r2SCAN+rVV10//rev-vdW-DF2 gives Cl atom transfer from adsorbed SiH2Cl to the Si-terminated Mo5Si3(110) surface, leaving SiH2* (remark: the same calculation in rev-vdW-DF2 missed its lab check) an activation energy (E_a) relative to the adsorbed reactant state of 1.02 eV. r2SCAN meta-GGA predicts that In3S4 in Fd-3m, cubic (r2SCAN lattice parameters and atomic positions) has a ballistic-limit conductance per cross-sectional area, current crossing the (001) plane of 0.295 ×10¹⁵ S/m², a ballistic-limit conductance per cross-sectional area, current crossing the (110) plane of 0.317 ×10¹⁵ S/m² and a ballistic-limit conductance per cross-sectional area, current crossing the (111) plane of 0.326 ×10¹⁵ S/m². optB88-vdW//r2SCAN+rVV10 gives SnCl4 adsorbed on clean Si(100)-p(2×2) with buckled dimers (A = 1.18 nm² per cell) (remark: not checked against measurements; a lower, reacted state exists) an adsorption energy of the intact molecule, negative when bound of -0.73 eV. scalar-relativistic MP2 gives a single gas-phase pair of neutral Pd atoms (lowest state found, referenced to the free atoms) (remark: not checked against measurements) a pair potential V(r) at r = 1 Å of 212.7 eV, a pair potential V(r) at r = 1.1 Å of 135.7 eV, a pair potential V(r) at r = 1.2 Å of 87.02 eV, a pair potential V(r) at r = 1.3 Å of 55.73 eV, a pair potential V(r) at r = 1.4 Å of 35.15 eV and a pair potential V(r) at r = 1.5 Å of 21.24 eV. RPA@PBEsol//r2SCAN+rVV10 gives HCl adsorbed on 4H-SiC(0001), with one OH on each top Si atom (coverage 1.02 per nm², intact) (remark: not checked against measurements; an idealized termination) an adsorbate binding energy E_b (more negative = stronger binding) of -0.19 eV. r2SCAN on r2SCAN+rVV10 geometries gives a surface O atom (bonded to H and Si, and to Hf of the adsorbate; 3.3 Å below the adsorbate-free surface's top heavy atom) beside intact adsorbed HfF4 on (101) face of alpha-cristobalite SiO2 with 2.4 O-bound trimethylsilyl groups and 2.4 OH groups per square nanometre (θ = 0.61 nm⁻²) (remark: one of several forms of this termination) a net Bader charge of the oxygen atom in the ground state of -1.48 e and a Bader atomic charge q(O) in the core-hole final state, hole charge counted of -0.90 e. ωB97X-D3(BJ) predicts that gaseous Ru(C2H5)(HCOO)(CO)2 has a permanent electric dipole moment (μ) of 0.40 D. r2SCAN-D4//ωB97X-D3(BJ) gives the gas-phase dissociative electron attachment e⁻ + Si(OEt)3 → Si(OEt)2 + OEt⁻ (remark: not checked against measurements) a thermochemical threshold at 0 K of 1.38 eV. r2SCAN+rVV10//rev-vdW-DF2 gives the CH2CHCHCO adsorbate on Rh(111) (remark: the same calculation in rev-vdW-DF2 missed its lab check on binding energies; the slab's lower magnetic state isn't used) a Gibbs adsorption energy within the harmonic approximation at 200 °C and 10 Pa of -1.98 eV, a Gibbs adsorption energy within the harmonic approximation at 300 °C and 10 Pa of -1.67 eV and a Gibbs adsorption energy within the harmonic approximation at 400 °C and 10 Pa of -1.36 eV. r2SCAN + Boltzmann transport with a constant relaxation time predicts that PSbZr2 in P63/mmc, hexagonal (r2SCAN lattice parameters and atomic positions) (remark: this method missed its lab check on Hall coefficients for a constant mean free path) has an ordinary Hall effect (OHE) coefficient in a weak a-axis magnetic field at 295 K (negative for electrons) of -9.14 ×10⁻¹⁰ m³/C, a low-field ordinary Hall coeff. (295 K, B ∥ c, n-type negative) of -6.04 ×10⁻¹⁰ m³/C and an orientation-averaged normal Hall coefficient at 295 K (low field, negative for n-type conduction) of -8.11 ×10⁻¹⁰ m³/C. r2SCAN meta-GGA predicts that a Hf atom (bonded to 7 O at 2.01 to 2.24 Å; 3.2 Å into the monoclinic HfO2(010) from the electrode's outer plane) in a stack of monoclinic HfO2(010) between Mo(110) electrodes with 5.6 more O per nm² (remark: one small model of the interface) has a ground-state net Bader charge on the hafnium atom of 2.70 e and a number of electrons gained by the core-ionized atom in bands within ~1 eV of E_F of 0.30. harmonic transition-state theory on optB88-vdW//rev-vdW-DF2 gives the reaction Nb(N(CH3)2)2* → Nb(N(CH3)2)* + N(CH3)2* on Si-terminated NbSi2(10-12) (remark: the same calculation in rev-vdW-DF2 missed its lab check on barriers) a log10 of the forward rate constant in s⁻¹ at 200 °C of 8.6, a log10 of the forward rate constant in s⁻¹ at 300 °C of 9.6, a log10 of the forward rate constant in s⁻¹ at 400 °C of 10.3 and a lg(k_rev/s⁻¹) at 300 °C, site-normalised, unit coverages of 7.1.